CsCuO in P4/mmm was studied in DFT (r2SCAN), where its net magnetic moment μ equals 0.00 Bohr magnetons per atom.
Cs2ZnCl2F2 in Pnma, No. 62 was studied in r2SCAN+rVV10, where its ΔHf equals -2.44 eV per atom.
Tl2CdHfO4 in P2/m was studied in HSE06+D3, where its ΔHf equals -1.74 eV per atom.
KCdI3 in Pnma, No. 62 was studied in DFT (r2SCAN), where its net magnetic moment μ equals 0.00 Bohr magnetons per atom.
MnFeP in P4/nmm, No. 129 was studied in DFT (r2SCAN), where its net magnetic moment μ equals 0.62 Bohr magnetons per atom.
RbAuF4 in I4/mcm, No. 140 was studied in PBE0, where its ΔHf equals -1.85 eV per atom.
Cs2AgH in R-3m was studied in r2SCAN+rVV10, where its ΔHf equals -0.01 eV per atom.
Within DFT (r2SCAN), Ba2B6O11 in Pnn2 is found to have a net magnetic moment μ of 0.00 Bohr magnetons per atom.
Rb4Ti3F13 in I-4m2 was studied in r2SCAN+U, where its density ρ equals 3.50 g/cm^3 and its formation energy with respect to competing phases equals 42 meV per atom.
Rb2HfF6 in P-3m1, No. 164 was studied in hybrid DFT (HSE06), where its theoretical smallest valence-to-conduction band separation at the same k-point equals 9.30 eV and its density ρ equals 4.72 g/cm^3.
Within hybrid DFT (HSE06), RbKAu2Te2 in Amm2 is found to have a theoretical smallest valence-to-conduction band separation at the same k-point of 2.81 eV.
Within DFT (r2SCAN), Cs2Se in I4/mmm is found to have an ion-clamped dielectric constant (r²SCAN) of 3.47.
MgV2O6 in I4_122, No. 98 was studied in DFT (r2SCAN), where its density ρ equals 1.14 g/cm^3, its formation energy with respect to competing phases equals 126 meV per atom and its cohesive energy (E_coh) equals 5.66 eV per atom.
Li2PtF6 in P4_2/mnm, No. 136 was studied in hybrid DFT (HSE06), where its theoretical smallest valence-to-conduction band separation at the same k-point equals 4.83 eV.
Within r2SCAN+U, Li7Mn3O3F7 in P4/mmm (remark: the magnetic order is undecided) is found to have a largest site-resolved magnetic moment of 4.15 μ_B and a magnetisation μ0M of 0.00 T.
Within DFT (r2SCAN), CrBe2C2 in P6_3/mmc, No. 194 (NSP calculation) is found to have a density ρ of 4.30 g/cm^3, a cohesive energy (E_coh) of 5.32 eV per atom and a D(EF) of 0.13 per eV per atom.